Calculated properties

[r2SCAN] Al2V4CN (space group P-3m1, no. 164): states at the Fermi level per eV per atom of its element (V 3d) = 1.02, states at the Fermi level per eV per atom of its element (Al 3p) = 0.080, states at the Fermi level per eV per atom of its element (C 2p) = 0.043, states at the Fermi level per eV per atom of its element (N 2p) = 0.060
[r2SCAN] Pt6NiFe (space group P4/mmm, no. 123): states at the Fermi level per eV per atom of its element (Fe 3d) = 0.37, states at the Fermi level per eV per atom of its element (Ni 3d) = 1.44, states at the Fermi level per eV per atom of its element (Pt 5d) = 0.81
[r2SCAN] SnNb4GeB2 (space group P-6m2, no. 187): states at the Fermi level per eV per atom of its element (Nb 4d) = 0.83, states at the Fermi level per eV per atom of its element (Sn 5s) = 0.014, states at the Fermi level per eV per atom of its element (Sn 5p) = 0.23, states at the Fermi level per eV per atom of its element (Ge 4s) = 0.006, states at the Fermi level per eV per atom of its element (Ge 4p) = 0.39, states at the Fermi level per eV per atom of its element (B 2p) = 0.076
[r2SCAN] La2MgAl (space group Imm2): states at the Fermi level per eV per atom of its element (La 5d) = 1.16, states at the Fermi level per eV per atom of its element (La 4f) = 0.12, states at the Fermi level per eV per atom of its element (Al 3p) = 0.58
[r2SCAN] In2Pd4Hf3 (space group P-3m1, no. 164): states at the Fermi level per eV per atom of its element (Hf 5d) = 0.66, states at the Fermi level per eV per atom of its element (Pd 4d) = 0.20, states at the Fermi level per eV per atom of its element (In 5s) = 0.017, states at the Fermi level per eV per atom of its element (In 5p) = 0.27
[r2SCAN] Rh6IrGa (space group P4/mmm): states at the Fermi level per eV per atom of its element (Rh 4d) = 0.80, states at the Fermi level per eV per atom of its element (Ir 5d) = 1.00, states at the Fermi level per eV per atom of its element (Ga 4s) = 0.018, states at the Fermi level per eV per atom of its element (Ga 4p) = 0.11
[r2SCAN] Fe4ScSi2 (space group Pnnm, no. 58): states at the Fermi level per eV per atom of its element (Sc 3d) = 0.38, states at the Fermi level per eV per atom of its element (Fe 3d) = 0.57, states at the Fermi level per eV per atom of its element (Si 3p) = 0.17
[r2SCAN] ZnFe3Mn2 (space group P4/mmm, no. 123): states at the Fermi level per eV per atom of its element (Mn 3d) = 0.31, states at the Fermi level per eV per atom of its element (Fe 3d) = 0.50, states at the Fermi level per eV per atom of its element (Zn 3d) = 0.008
[r2SCAN] In2Au4La (space group I4/mmm, no. 139): states at the Fermi level per eV per atom of its element (La 5d) = 0.52, states at the Fermi level per eV per atom of its element (La 4f) = 0.089, states at the Fermi level per eV per atom of its element (Au 5d) = 0.058, states at the Fermi level per eV per atom of its element (In 5s) = 0.029, states at the Fermi level per eV per atom of its element (In 5p) = 0.33
[r²SCAN+rVV10] Pt2IrSe6 (space group C2/m): states at the Fermi level per eV per atom of its element (Pt 5d) = 0.097, states at the Fermi level per eV per atom of its element (Ir 5d) = 0.61, states at the Fermi level per eV per atom of its element (Se 4p) = 0.32
[r2SCAN] Cu2NiLa8 (space group C2/m, no. 12): states at the Fermi level per eV per atom of its element (La 5d) = 0.84, states at the Fermi level per eV per atom of its element (La 4f) = 0.10, states at the Fermi level per eV per atom of its element (Ni 3d) = 0.40, states at the Fermi level per eV per atom of its element (Cu 3d) = 0.089
[r2SCAN] YHf2Ir3 (space group P4/mmm): states at the Fermi level per eV per atom of its element (Y 4d) = 0.74, states at the Fermi level per eV per atom of its element (Hf 5d) = 0.51, states at the Fermi level per eV per atom of its element (Ir 5d) = 0.54
[r2SCAN] TiPdPtZn (space group I-4m2): states at the Fermi level per eV per atom of its element (Ti 3d) = 0.42, states at the Fermi level per eV per atom of its element (Pd 4d) = 0.13, states at the Fermi level per eV per atom of its element (Pt 5d) = 0.080, states at the Fermi level per eV per atom of its element (Zn 3d) = 0.003
[r²SCAN+rVV10] UTe4Cl6 (space group C2/m): states at the Fermi level per eV per atom of its element (U 6d) = 0.004, states at the Fermi level per eV per atom of its element (U 5f) = 3.33, states at the Fermi level per eV per atom of its element (Te 5s) = 0.002, states at the Fermi level per eV per atom of its element (Te 5p) = 0.37, states at the Fermi level per eV per atom of its element (Cl 3p) = 0.060
[r2SCAN] Sc2Rh5In (space group Pbam): states at the Fermi level per eV per atom of its element (Sc 3d) = 0.34, states at the Fermi level per eV per atom of its element (Rh 4d) = 0.78, states at the Fermi level per eV per atom of its element (In 5s) = 0.040, states at the Fermi level per eV per atom of its element (In 5p) = 0.40
[r2SCAN] ZnSc8C4 (space group C2/m, no. 12): states at the Fermi level per eV per atom of its element (Sc 3d) = 0.66, states at the Fermi level per eV per atom of its element (Zn 3d) = 0.005, states at the Fermi level per eV per atom of its element (C 2p) = 0.049
[r2SCAN] CoTi3N (space group Cmcm, no. 63): states at the Fermi level per eV per atom of its element (Ti 3d) = 0.49, states at the Fermi level per eV per atom of its element (Co 3d) = 0.44, states at the Fermi level per eV per atom of its element (N 2p) = 0.027
[r2SCAN] Ir3Te2Se4 (space group C2/m, no. 12): states at the Fermi level per eV per atom of its element (Ir 5d) = 0.27, states at the Fermi level per eV per atom of its element (Te 5s) = 0.022, states at the Fermi level per eV per atom of its element (Te 5p) = 0.10, states at the Fermi level per eV per atom of its element (Se 4p) = 0.25
[r2SCAN] Nb3Se4 (space group C2/m, no. 12): states at the Fermi level per eV per atom of its element (Nb 4d) = 0.44, states at the Fermi level per eV per atom of its element (Se 4p) = 0.069
[r2SCAN] WMnB (space group C2/m): states at the Fermi level per eV per atom of its element (W 5d) = 0.31, states at the Fermi level per eV per atom of its element (Mn 3d) = 0.49, states at the Fermi level per eV per atom of its element (B 2p) = 0.050
[r2SCAN] Cu4NiYb (space group F-43m, no. 216): states at the Fermi level per eV per atom of its element (Yb 5d) = 0.48, states at the Fermi level per eV per atom of its element (Yb 4f) = 1.18, states at the Fermi level per eV per atom of its element (Ni 3d) = 0.76, states at the Fermi level per eV per atom of its element (Cu 3d) = 0.078
[r2SCAN] Ga2In2Ba3 (space group Immm, no. 71): states at the Fermi level per eV per atom of its element (Ba 5d) = 0.18, states at the Fermi level per eV per atom of its element (In 5s) = 0.007, states at the Fermi level per eV per atom of its element (In 5p) = 0.20, states at the Fermi level per eV per atom of its element (Ga 4s) = 0.005, states at the Fermi level per eV per atom of its element (Ga 4p) = 0.16
[r2SCAN] Pt7Pd3 (space group C2/m, no. 12): states at the Fermi level per eV per atom of its element (Pd 4d) = 1.52, states at the Fermi level per eV per atom of its element (Pt 5d) = 1.57
[r2SCAN] In9Ni2Sr (space group P6/mmm, no. 191): states at the Fermi level per eV per atom of its element (Sr 4d) = 0.33, states at the Fermi level per eV per atom of its element (Ni 3d) = 0.52, states at the Fermi level per eV per atom of its element (In 5s) = 0.14, states at the Fermi level per eV per atom of its element (In 5p) = 0.22
[r2SCAN] Ca2PdZn4Ga3 (space group P-4m2): states at the Fermi level per eV per atom of its element (Ca 3d) = 0.39, states at the Fermi level per eV per atom of its element (Pd 4d) = 0.24, states at the Fermi level per eV per atom of its element (Zn 3d) = 0.013, states at the Fermi level per eV per atom of its element (Ga 4s) = 0.039, states at the Fermi level per eV per atom of its element (Ga 4p) = 0.56
[r2SCAN] Ba2CaPdO6 (space group Fm-3m): states at the Fermi level per eV per atom of its element (Ba 5d) = 0.12, states at the Fermi level per eV per atom of its element (Ca 3d) = 0.051, states at the Fermi level per eV per atom of its element (Pd 4d) = 1.24, states at the Fermi level per eV per atom of its element (O 2p) = 0.95
[r2SCAN] Nb2BN (space group Cmcm, no. 63): states at the Fermi level per eV per atom of its element (Nb 4d) = 0.43, states at the Fermi level per eV per atom of its element (B 2p) = 0.047, states at the Fermi level per eV per atom of its element (N 2p) = 0.083
[r2SCAN] PtLaSiN (space group P4/nmm, no. 129): states at the Fermi level per eV per atom of its element (La 5d) = 0.43, states at the Fermi level per eV per atom of its element (La 4f) = 0.095, states at the Fermi level per eV per atom of its element (Pt 5d) = 0.48, states at the Fermi level per eV per atom of its element (Si 3p) = 0.25, states at the Fermi level per eV per atom of its element (N 2p) = 0.089
[r2SCAN] Al5Cu4La2 (space group Fmmm, no. 69): states at the Fermi level per eV per atom of its element (La 5d) = 0.63, states at the Fermi level per eV per atom of its element (La 4f) = 0.065, states at the Fermi level per eV per atom of its element (Cu 3d) = 0.081, states at the Fermi level per eV per atom of its element (Al 3p) = 0.30
[r2SCAN] Al3Mo2V4 (space group C2/m, no. 12): states at the Fermi level per eV per atom of its element (V 3d) = 1.02, states at the Fermi level per eV per atom of its element (Mo 4d) = 0.95, states at the Fermi level per eV per atom of its element (Al 3p) = 0.15
[r2SCAN] Ca2MgPt4Ga3 (space group P-4m2): states at the Fermi level per eV per atom of its element (Ca 3d) = 0.31, states at the Fermi level per eV per atom of its element (Pt 5d) = 0.17, states at the Fermi level per eV per atom of its element (Ga 4s) = 0.070, states at the Fermi level per eV per atom of its element (Ga 4p) = 0.44
[r2SCAN] Ir2RuFe (space group I4/mmm, no. 139): states at the Fermi level per eV per atom of its element (Fe 3d) = 0.65, states at the Fermi level per eV per atom of its element (Ru 4d) = 1.09, states at the Fermi level per eV per atom of its element (Ir 5d) = 0.75